| Crystal | Symmetry | Case | Functional | Remark | Work function [eV] |
|---|---|---|---|---|---|
| Sr4Mg3Ag | - | slab model of the (110) surface, approximately 11 Å thick, indexed in the ordered unit cell, with Ca on the outermost Sr sites | r²SCAN | - | 2.9 |
| IrPt2 | - | slab model of the (10-10) surface, parent-cubic {211} orientation, thickness of about 12 Å, with replacement of the outermost platinum by nickel | HSE | doubtful | 4.8 |
| TiPdP (001) | Pnma | film 3.6 angstroms in thickness | HSE12s | - | 3.3 |
| Zr2IrPtSi2 (100) | Pmn21 | film 7.8 angstroms in thickness | GGA-PBEsol | - | 4.5 |
| Ca2CuFeO3Se (100) | P4/nmm | film 5.7 angstroms in thickness | GGA-PBEsol | - | 3.5 |
| V5Pd (100) | C2/m | film 13.3 angstroms in thickness | r²SCAN+SOC | - | 4.0 |
| TaFeB4 (11-20) | P6/mmm | film 4.6 angstroms in thickness | r²SCAN | doubtful: the cells may be in different spin or electronic states, so their differences needn't come from the stated change | 5.0 |
| Zr3PtN (110) | Cmcm | film 6.4 angstroms in thickness | r²SCAN | - | 3.3 |